Simulation summary

Calculations on NbCo3C4 (Pm-3m) with PET-OMat-S (machine-learned potential) (remark: doubtful: the cell and its end members may not have kept one structure) yield an energy of mixing from NbC and CoC in the Fm-3m structure of 139.9 meV/atom.